Calculated properties

tantalum carbide in Fm-3m, No. 225, interstitial chlorine atom (Cl_{i}), most stable site, Cl takes a site of C and pushes that atom out, Cl next to 6 C and 6 Ta, host C displaced off the lattice sites / r²SCAN / q_Bader(Cl) -0.83 e / V_Bader(Cl) 14.7 Å^3
C2H7NO binding to [Fe(C2H7NO)(H2O)5]³⁺ in water (giving [Fe(C2H8NO)2(OH)2(H2O)2]³⁺ + H2O), ligand, in any protonation state: ethanolamine / ωB97M-V/SMD//B3LYP-D4 with no outer waters (remark: this method missed its lab check; the method's mean absolute error on like measurements is 8.1 log units) / log₁₀ K_bind (25 °C) 8.6 / standard Gibbs free energy change for the reaction at 25 °C -49.1 kJ/mol
detachment of C2H4 from surface-bound Ru(C2H4), with both C2H4 and Ru staying adsorbed, on Ru(10-15) / RPBE//rev-vdW-DF2 (remark: no saddle was found on the path) / ΔE_max of the proposed path vs. adsorbed reactant 0.24 eV
a free-standing (110) film of 16 cation layers cut from rock salt (Fm-3m) ZnO, bare / r2SCAN+rVV10 (remark: not checked against measurements) / mean surface M–(μ_4-O) bond distance 2.08 Å / mean Bader charge of 4-coordinate oxygen at the surface -1.23 e
low-density a-InGaZnO4 (ρ = 5.24 g/cm³), Zn atom (neighbours O at 1.89, 1.95, 1.97 and 2.03 Å; nearest metal Ga at 2.88 Å; 3.46 Å from the defect) at an O vacancy (charge +2; the missing O was bonded to 2 Ga and 1 Zn; nearest metals Ga at 2.2 Å, Zn at 2.3 Å, Ga at 2.6 Å, Zn at 3.0 Å and Ga at 3.3 Å) / HSE06 ΔSCF on r2SCAN geometries (remark: not checked against measurements; a learned potential made the glass; the structure isn't a minimum in HSE06; includes a lasting rearrangement of the glass; without the cell's charged background, about 0.2 eV higher per unit of positive charge) / core-electron binding energy shift ΔCEBE of Zn 2p from the Zn mean in the defect-free film -0.33 eV
the Σ61 (650)[001] symmetric tilt grain boundary in diamond-cubic Si / PBEsol (remark: from thin grains and few k-points, so it can be tenths of an eV off; may depend on the cell's size) / highest occupied state energy referenced to the bulk valence-band maximum 0.09 eV / lowest unoccupied state energy referenced to the bulk conduction-band minimum -0.02 eV
Zr3O in R-3c, No. 167 / RPBE//rev-vdW-DF2 (remark: not checked against measurements) / enthalpy of formation at 298 K from solid Zr and O2 gas at 1 bar (harmonic approximation) -1.286 eV/atom
zinc-blende indium phosphide in F-43m, No. 216, vacant P lattice site, defect charge +3, concentration 1e20 cm⁻³, carrier-phonon scattering not included / PBEsol (partly with r2SCAN force constants) + T-matrix and Boltzmann transport (remark: the same calculation in r2SCAN missed its lab check on dopants that give free carriers; the defect's scattering is probably a little low; a lower structure may have been missed; this charge state may not be the stable one) / reduction in lattice thermal conductivity at 300 K 74 % / defect-induced thermal resistivity at 300 K 56 m K/kW